Computed values

hexagonal perovskite Nb₄Ba₅O₁₅, Pd replacing Nb (3-fold site), on 1 of 4 sublattice sites; TASK; net spin moment of the cell: 1.008 μB; largest spin moment on one atom: 0.248 μB